DFT (PBEsol) predicts that the (111) surface of L12 MnNi3 (Pm-3m) (6.2 Å film) has a work function φ of 4.66 eV.

DFT (PBEsol) predicts that the neutral point defect V$_{Zn}$ (site 1 of 5) in ordered ZnSe$_{0.4}$Te$_{0.6}$ (Cm) (30-atom cell, from the pure elements) has a defect formation energy of 2.53 eV.

LAK predicts that the ordered CsBr$_{0.5}$Cl$_{0.5}$ (11$\bar{2}$0) surface (R$\bar{3}$m) (10.0 Å film) has a theoretical E$_{gap}$ of 4.55 eV.

RPBE predicts that the point defect Sb$_{Ni}$ in nickelous oxide (R$\bar{3}$m) (1 in 14) (remark: doubtful: the moment doesn't fit the electron count, so bands are partly filled on this k-mesh) has a net spin magnetisation per cell of 1.704 μB and a maximum site-projected spin moment of 1.393 μB.

AM05 predicts that the cadmium metaarsenate (11$\bar{2}$0) surface (P$\bar{3}$1m) (7.3 Å film) has an E$_{vac}$ − E$_{CBM}$ of 5.91 eV.

DFT (PBE) gives the (010) surface of TiIrSi2 (Pmc21) (4.7 Å film) a work function φ of 4.78 eV.

DFT (PBE) gives a neutral Mg vacancy in rock-salt MgS (Fm-3m) (54-atom cell, Mg-rich) (remark: doubtful) a defect formation energy of 5.23 eV.

DFT (PBE) predicts that the point defect Cu$_{Co}$ (site 1 of 2) in intermetallic Fe$_{4}$Co$_{3}$Ni (P4/mmm) (8.33% Cu) has a lattice parameter along the a axis of 2.875 angstrom, a unit-cell parameter c of 11.18 angstrom, a mean dopant-site bond length (CN = 8) of 2.490 angstrom and a relative variation of the volume per atom of 0.369 %.